HSE06@PBE predicts that trigonal Rb₄IrAuC₄(112̄0) in P3̄m1 (thickness t = 5.5 Å) (remark: doubtful: the k-mesh, or the interpolation on it, may be too coarse) has an ionization energy of 1.9 eV.
WC predicts that N substituting for O (site 5 of 5) in NaH3SO5 in Cc (5% N) has a net spin moment of the cell of 1 μB and a largest spin moment on one atom of 0.827 μB.
r²SCAN gives Mn_Co (6-fold site) in pentlandite Co₉S₈ (on 1 of 18 sublattice sites) a substitution energy of 0.3 eV.
PBEsol predicts that Cs2Pb2Cl3I2Br in Pmmm has a volume of 41 Å³ per atom.
PBE gives Hᵢ[0] in trigonal ordered Si₀.₅Ge₀.₂₅Sn₀.₂₅ in P3m1 (supercell size: 36 atoms, reference: pure elements) a formation energy of 1.1 eV.
PBEsol predicts that monoclinic SrCrO₄(001) in P2₁/c (thickness t = 3.4 Å) (remark: doubtful) has a calculated smallest direct gap of 3.040 eV.
PBEsol predicts that orthorhombic YAl₂N₃(110) in Cmc2₁ (thickness t = 15.0 Å) has a surface energy of 1.7 J/m².
Experiment gives bulk Cu (Fm-3m) a band gap of 0 eV (a metal, no gap). LDA predicts that cubic Cu(110) in Fm3̄m (thickness t = 18.9 Å) has a calculated band gap of 0.0 eV.
PBEsol predicts that As_Te in cubic ordered Cd₀.₂₅Hg₀.₇₅Te in P4̄3m (As doping level: 12.5%) (remark: doubtful) has a net spin moment of the cell of 0.000 μB and a largest spin moment on one atom of 0.000 μB.
PBEsol predicts that trigonal Na₂TeO₃ in P3̄ has a highest zone-centre vibration of the computed cell of 733.5 cm⁻¹.
PBE gives a neutral O vacancy (next to 1 Mg and 3 Zn) in MgZnO2 in R3m (under +3% of biaxial strain in the (0001) plane ({111} on the underlying cubic axes), 28-atom cell, from the pure elements) a formation energy of 4.3 eV.
PBE gives orthorhombic Cu₂BiSbS₄ in Pmn2₁ (remark: doubtful: it includes the strain energy of another functional's geometry) an energy of mixing from CuBiS2 and CuSbS2 in the Pnma structure of 1.364 meV/atom.
LDA gives W_Nb[0] in hexagonal NbWS₄ in P6̄m2 (24-atom host supercell) (remark: doubtful) a density of states within about 0.4 eV of the Fermi level of 0.287 states/eV per atom.
LDA gives a (001) slab of FeS₂ (thickness ≈ 8 Å) an ionization energy of 5.1 eV.
PBEsol gives monoclinic PdPt₂Ni₁₂ in C2/m a calculated band gap of 0.0 eV.
r²SCANh gives V_N[0] (next to 2 Ge and 1 Si) in rhombohedral ordered Ge₁.₅Si₁.₅N₄ in R3 (28-atom host supercell) a calculated widest gap near the Fermi level of 1.527 eV and a calculated gap between filled and empty levels of 0.000 eV.
PET-OMat-S (machine-learned potential) gives TiNiGe2 in Pmn21 a bulk modulus of 112 GPa.
WC predicts that the (11-20) surface of In3NPSb in P3m1 (8.1 Å film) (remark: doubtful: it includes the strain energy of another functional's geometry) has a surface energy of 0.3 J/m².
r²SCAN gives Pb_Ga (site 3 of 4) in rhombohedral Ga₆P₅As in R3 (on 1 of 12 sublattice sites) (remark: doubtful) a net spin moment of the cell of 0.250 μB and a largest spin moment on one atom of 0.026 μB.
PBE gives V_O[0] (site 3 of 8) in monoclinic ordered Hf₀.₂₅Zr₀.₂₅Ti₀.₅O₂ in Pm (24-atom host supercell) a calculated widest gap near the Fermi level of 2.746 eV and a calculated gap between filled and empty levels of 0.411 eV.
PBEsol gives a neutral H interstitial in cubic K2SiF6 in Fm-3m (36-atom cell, from the pure elements) a formation energy of 2.5 eV.
r²SCAN gives Heusler LiAg₂In(110) (thickness t = 7.1 Å) (remark: doubtful: it includes the strain energy of another functional's geometry) a surface energy of 0.8 J/m².
PBE+D3(BJ) predicts that trigonal SnBi₂Sb₂Te₇ in P3̄m1 has a lattice constant a of 4.352 Å and a lattice constant c of 23.59 Å.
PBE predicts that orthorhombic PdSe₂ has a density of states within about 0.4 eV of the Fermi level of 0.571 states/eV per atom.